DFT results

CdGeK2Se4 (space group I-4) by HISS => calculated band gap 2.91 eV
Ag5AlLa6, slab cut parallel to the (010) plane, film thickness ~8 Å, {110}-oriented with respect to the parent cubic axes, Au in place of the outermost Ag by PBEsol => calculated band gap 0.00 eV
TiSi3O8 (space group P3m1) by GW (G0W0@HSE06) => calculated band gap 7.88 eV
CuAgC8N6 (space group Cm) by LDA => calculated band gap 2.93 eV
AgAs2AuO4 (space group Pm) by HSE06+D3(BJ) => calculated band gap 1.05 eV
Fe5O8, slab cut parallel to the (110) plane, approximately 10 Å thick, with Se on the outermost O sites by r2SCAN => calculated band gap 0.00 eV
Rh8Ru, slab cut parallel to the (100) plane, roughly 8 Å in thickness, corresponding to a {110} face of the cubic parent by PBEsol+DMFT => calculated band gap 0.00 eV
Ag5AuZn6 (100) (space group C2/m), 13.5 Å thick film by HSE06 => calculated band gap 0.00 eV
AuInPd2Sc4 (11-20) (space group R-3m), 9.5 Å thick film by HSE06 => calculated band gap 0.00 eV
Pd4PtTa2 (space group C2/m) by HSEsol+SOC => calculated band gap 0.00 eV
Br4F2Rb2Ta (110) (space group C2/m), 5.9 Å thick film by HSE03+SOC => calculated band gap 0.00 eV
OVZr3 (space group Cmcm) by HSE06 => calculated band gap 0.00 eV
Al3CoRh2 (110) (space group P4/mmm), 8.3 Å thick film by r2SCAN => calculated band gap 0.00 eV
HfGe2BiO8 (space group I-4m2), (100) surface, 6.8 Å film by r2SCAN+D3(BJ) => calculated band gap 0.00 eV
CdPb2SeTe2 (space group Imm2) by PBEsol => calculated band gap 0.00 eV
ZrTa2C (space group Cmmm), (100) surface, 9.6 Å film by PBEsol+SOC => calculated band gap 0.00 eV
LiP (lithium monophosphide) (space group P2_1/c) by HSEsol => calculated band gap 1.44 eV
AsMgPd2 (space group Pnma) by HSEsol => calculated band gap 0.00 eV
Sn3Si4C3 (space group Cm) by HSE06 => calculated band gap 0.00 eV
MgZr3N4 (space group I4/mmm), (100) surface, 11.3 Å film by HISS => calculated band gap 0.00 eV
Bi3P4S4Sb (space group P1) by r2SCAN+D3(BJ) => calculated band gap 0.81 eV
SrRhSn (space group P4/nmm) by HSE06 => calculated band gap 0.00 eV
CNb2Se2 (space group R-3m), ultrathin sheet, 3L by HSE06+D3(BJ) => calculated band gap 0.00 eV
Mg2Au3Ag4 (space group C2/m), (001) surface, 8.1 Å film by HSE12s+SOC => calculated band gap 0.00 eV
Cl6NaRb2Rh (10-10) (space group P-3m1), 12.0 Å thick film by HSEsol => calculated band gap 3.59 eV
AlPd (space group Pnma) by PBEsol => calculated band gap 0.00 eV
Ga5Mn2Ti (space group I4/mmm) by HSE06 => calculated band gap 0.00 eV
Cs2OsCl5Br (space group I4mm), (100) surface, 10.9 Å film by r2SCAN => calculated band gap 0.21 eV
Au3InSb2 (space group Cmcm) by HSE06 => calculated band gap 0.00 eV
LaZn2As2 (space group P-3m1) by HSEsol => calculated band gap 0.00 eV
Sr2PtH6 (space group Cmce), (110) surface, 10.3 Å film by HSE06 => calculated band gap 2.85 eV
LuNi (space group Pnma), (010) surface, 6.0 Å film by HSE06 => calculated band gap 0.00 eV